We ran HISS on a C dangling bond (backed by three Si, a C adatom on the hollow site) near the interface of SiO2 on the polar faces of 4H-SiC (model 4) (0.4 Å inside the amorphous SiO2 layer from interface 1, which it forms with the Si face ((0001)) of 4H-SiC) (remark: one site in one model; the same calculation in HSE06 missed its lab check) and found that its effective correlation energy U (charge 0) is 2.24 eV.
We ran HSE06 on r2SCAN geometries on a Ga atom (bonded to 4 O; 2.84 Å from the defect) at an O vacancy (charge +2; the missing O was bonded to 1 In, 1 Ga and 1 Zn; nearest metals In at 2.2 Å, Zn at 2.3 Å, Ga at 2.8 Å, Zn at 3.1 Å and Zn at 3.4 Å) in a-In–Ga–Zn–O with cation ratio In:Ga:Zn = 1:1:4 (remark: such values missed their lab check; a learned potential made the glass) and found that its quadrupole coupling C_Q of ⁷¹Ga is 25.6 MHz.
We ran r²SCAN on ordered Mg0.625Hg0.375 (P63/mcm) (r²SCAN geometry) and found that its mean Fermi velocity is 9.89 ×10⁵ m/s.
We ran RPBE//rev-vdW-DF2 on the elementary step SiI2CH3* + * → SiICH3* + I* on NbSi2(10-12) with Si termination and found that its activation barrier from the adsorbed reactant is 0.14 eV.